Computed values

[r2SCAN ΔSCF on HSE06 geometries] Si3N4/Al0.25Ga0.75N system (polar Al0.25Ga0.75N orientations), N atom (bonded to 3 Si at 1.71 to 1.80 Å; 0.0 Å from the defect's centre; 3.2 Å into the amorphous Si3N4 from the interface at the metal face (0001) of Al0.25Ga0.75N) at an N dangling bond (backed by two Si) (charge -1; 3.2 Å into the amorphous Si3N4 from the interface at the metal face (0001) of Al0.25Ga0.75N) in a stack (remark: atoms' shifts narrowly missed their lab check; one small model of the interface; the defect has rebonded away from its first site; includes this model's interface dipole): core-level N 1s binding-energy shift (relative to the mean line inside the Al0.25Ga0.75N without the defect) = -0.69 eV
[a collision-limit estimate on ωB97M(2)//PBE0-D3(BJ) with Lindemann falloff] gas-phase reaction Ru(PhEt)(chd) → Ru(PhEt) + chd, PhEt: ethylbenzene, chd: 1,3-cyclohexadiene (remark: not checked against measurements; far from the other functionals; the products need a change of spin): log10 of an upper bound on the rate constant in s⁻¹ (300 °C, in 100 Pa of N2) = -15.6
[HSE] an N dangling bond (backed by three Ga) near the interface of Si3N4 on GaN(1-100), 1.0 Å into the GaN from interface 2, total charge 0, reaction: N• + H2 → N-H + H (remark: one path at one site in one model; a doubtful saddle; no saddle lies above both ends; more than one step, with one saddle converged; not checked against measurements): energy of the transition state relative to the neutral dangling bond alone and H2 in the gas = 1.06 eV
[HSE06 + Boltzmann transport with a constant mean free path] Lu2Zn17 (#166), r2SCAN-optimized geometry (remark: not checked against measurements): transverse orbital magnetoresistance Δρ/ρ (averaged over three axes, with field times mean free path at 100 T nm) = 4.5 %, transverse orbital magnetoresistance Δρ/ρ (averaged over three axes, with field times mean free path at 1000 T nm) = 94 %, longitudinal orbital magnetoresistance Δρ/ρ (averaged over three axes, with field times mean free path at 100 T nm) = 2.4 %, longitudinal orbital magnetoresistance Δρ/ρ (averaged over three axes, with field times mean free path at 1000 T nm) = 33 %
[DD-r2SCAN] monoclinic HfO2, substitutional Lu impurity at the Hf site (LuHf), N↑ − N↓ equivalent to 2 μB at q = +1 and 1 μB at q = 0 (remark: the same atoms are lower as another defect; the host also self-traps holes; from an extrapolated curve; such barriers missed their lab check, and real ones can be far lower): classical capture barrier from the configuration-coordinate curves (hole capture at charge 0) = 0.02 eV, Marcus capture barrier (hole capture at charge 0) = 0.03 eV
[harmonic transition-state theory on RPBE//rev-vdW-DF2] Al(CH3)_ads + H_ads → Al_ads + CH4_ads on the (10-11) surface of ruthenium (remark: a lower path, on which other bonds change too, may exist): log10 of the forward rate constant in s⁻¹ (200 °C, per site at unit coverages) = -6.2, log10 of the forward rate constant in s⁻¹ (300 °C, per site at unit coverages) = -2.8, log10 of the forward rate constant in s⁻¹ (400 °C, per site at unit coverages) = -0.5, log10 of the backward rate constant in s⁻¹ (300 °C, per site at unit coverages) = 2.1
[LDA on r2SCAN+rVV10 geometries] slab model of the orthorhombic Pbcn Hf0.5Zr0.5O2 (100) surface (free-standing, 6 cation layers), hkl relative to a 4.9 Å × 5.7 Å × 5.2 Å cell, alternating Hf and Zr cation planes, each surface covered with 2 H2O per 30 Å² cell (remark: not checked against measurements; sensitive to the arrangement of H): magnitude of the difference between its faces' vacuum levels = 0.00 eV
[harmonic transition-state theory on RPBE//rev-vdW-DF2] the reaction COH* → CO* + H* on Ir(211): log10 of the forward rate constant in s⁻¹ (200 °C) = 8.1, log10 of the forward rate constant in s⁻¹ (300 °C) = 8.9, log10 of the forward rate constant in s⁻¹ (400 °C) = 9.5, log10 of the backward rate constant in s⁻¹ (300 °C, per site at unit coverages) = -3.8
[harmonic transition-state theory on RPBE//rev-vdW-DF2] the reaction SiF4* → SiF3* + F* on Ni/Si-terminated NiSi(111): log10 of the forward rate constant in s⁻¹ (200 °C) = 2.1, log10 of the forward rate constant in s⁻¹ (300 °C) = 3.8, log10 of the forward rate constant in s⁻¹ (400 °C) = 4.9, log10 of the backward rate constant in s⁻¹ (300 °C, per site at unit coverages) = -3.8, log10 of the reaction probability per collision from the gas (300 °C) = -12.1
[PBEsol on rescaled r2SCAN geometries] CuAl2 (#140), freestanding 0.57 nm thick membrane with (110) surface orientation, made, 5-atomic-layer slab with two Al-terminated surfaces, each cleaved 1.35 Å above the underlying Al layer, top side carrying an ordered F adlayer of 4.9 × 10¹⁴ atoms/cm²: density of states at the Fermi level (per atom of the conductor) = 0.431 states/(eV atom)
[ωB97M(2)//PBE0-D3(BJ)] gas-phase reaction Zr(OMe)3(OtBu) → Zr(OH)(OMe)3 + Me2C=CH2 (remark: not checked against measurements): activation enthalpy at 298 K (one step) = 254.4 kJ/mol
[DD-RSH-CAM] zinc-blende InP (F-43m), interstitial Ta (remark: a lower state may be missing; a charge may not be stable; this method missed its lab check): highest stable charge = 5 e
[r2SCAN + Boltzmann transport with electron-phonon scattering] β1-NiZn (P4/mmm) (remark: this method missed its lab check on Hall coefficients for a constant mean free path; so anisotropic that a polycrystal's value can lie far from the mean): ordinary weak-field Hall coefficient at 295 K (negative if electron-like) (field along a) = -0.345 ×10⁻¹⁰ m³/C, ordinary weak-field Hall coefficient at 295 K (negative if electron-like) (field along c) = 1.20 ×10⁻¹⁰ m³/C, ordinary weak-field Hall coefficient at 295 K (negative if electron-like) (averaged over directions) = 0.170 ×10⁻¹⁰ m³/C, phonon-limited Hall mobility at 295 K (from the means over directions) = 4.6 cm²/(V s)
[r2SCAN+rVV10] clean tungsten (110) surface, reaction SiMe2(nOct)(NMe2) → SiC11H26N* + CH3* (SiMe2(nOct)(NMe2) = (dimethylamino)dimethyl(octyl)silane), simulation cell cross-section 1.48 nm² (remark: not checked against measurements): reaction energy (from the separated reactants to the adsorbed products, with the surface annealed) = -3.45 eV
[ωB97X-D3(BJ)] gaseous NbF2Cl3, name: trichlorodifluoroniobium: zero-point energy = 0.236 eV, lowest harmonic wavenumber = 68 cm-1, highest harmonic wavenumber = 697 cm-1
[ωB97M-V//ωB97X-D3(BJ)] gas-phase dissociation PdH(acac)⁺ (rearranged) → Pd(acac)⁺ + H, acac: acetylacetonato (remark: not checked against measurements): dissociation energy at 0 K = 3.36 eV